Calculated properties

Task: estimate the PBEsol ΔSCF on HSE06 geometries result for a C atom (bonded to 1 C at 1.53 Å and 3 Si at 1.90 to 1.93 Å; 1.2 Å from the defect's centre; 1.3 Å into the 4H-SiC from the interface at the Si face (0001) of 4H-SiC) at a regular C-C bond with added H (charge 0; spin moment 1 μB; 1.0 Å into the 4H-SiC from the interface at the Si face (0001) of 4H-SiC) in a stack of SiO2 on the polar faces of 4H-SiC (model 4) (remark: atoms' shifts narrowly missed their lab check; one small model of the interface; the mean of any spin-split line; the passivant doesn't stay bonded at the defect; the named bond stays whole, and another breaks).
Answer: C 1s core-level shift relative to the mean binding energy inside defect-free 4H-SiC 0.79 eV

Q: What does DFT-HSE06 give for substitutional Hf (HfGe) in alpha-germanium (lowest-energy configuration for each charge state)?
A: The isotropic elastic dipole in charge state 0 (positive for lattice expansion) is 6.8 eV.

Q: What does PBEsol + Boltzmann transport with a constant relaxation time give for B1 titanium carbide (r²SCAN geometry) (remark: the same calculation in r2SCAN missed its lab check on Hall coefficients for a constant mean free path; the mean Hall coefficient's sign depends on the scattering that is assumed)?
A: The ordinary low-field Hall coefficient RH at 295 K (negative for electrons) is -0.945 ×10⁻¹⁰ m³/C.

Task: estimate the HSE06+D3(BJ)//r2SCAN+rVV10 result for Ni_4 cluster on monolayer MoSe₂ (lowest total energy among the structures sampled, no cluster-surface reaction) (remark: the same calculation in r2SCAN+rVV10 missed its lab check; rests on an intact structure that is metastable against reacting with the surface).
Answer: binding energy per atom relative to isolated adatoms (positive = bound) 0.13 eV, binding energy per atom relative to free atoms (positive = bound) 2.25 eV and E_2 + E_2 − EN (adsorbed clusters, N the total number of atoms) 1.23 eV

Q: What does RPBE//rev-vdW-DF2 give for Mo(C₆H₆)₂* on Si-terminated t-MoSi₂(112) (remark: the same calculation in rev-vdW-DF2 missed its lab check)?
A: The chemisorption or physisorption energy (negative if bound) is 0.15 eV and the ΔEf (vs. Mo(s), CH₄(g), H₂(g)) is 16.00 eV.

Q: What does transition-state theory on HSE06-D3(BJ)//r2SCAN+rVV10 give for the reaction O-H* + SiMe3(NEt2) → O-SiMe3* + HNEt2 (SiMe3(NEt2) = (diethylamino)trimethylsilane) on a-Al₂O₃ with an OH site density of 7.2 sites/nm² (1.11 nm² periodic slab, gas held at 10 Pa) (remark: r2SCAN+rVV10 missed its lab check on sticking probabilities; one patch of a glass that a learned potential made; the slab has a lower form)?
A: The log10(net TOF / s⁻¹) at 150 °C, without competing reactions is -3.1, the log10(net TOF / s⁻¹) at 250 °C, without competing reactions is -3.2, the log10(net TOF / s⁻¹) at 350 °C, without competing reactions is -3.3 and the log10(net TOF / s⁻¹) at 450 °C, without competing reactions is -3.3.

Task: estimate the ωB97M-V//ωB97X-D3(BJ) result for the electron-attachment-induced cleavage of vapor-phase CrCl₄ into neutral CrCl₃ and the atomic chlorine anion (remark: not checked against measurements; unsure, as CCSD(T) disagrees).
Answer: thermodynamic threshold energy at 0 K -1.32 eV

Q: What does r2SCAN with semicore states give for an O atom (bonded to 1 Ga and 3 Zn at 1.81 to 2.06 Å) in amorphous ternary oxide containing gallium and zinc in a mole ratio of 1 to 5 (no defects, quench #1) (remark: such values missed their lab check; a learned potential made the glass)?
A: The ¹⁷O quadrupolar coupling constant C_Q is 3.89 MHz.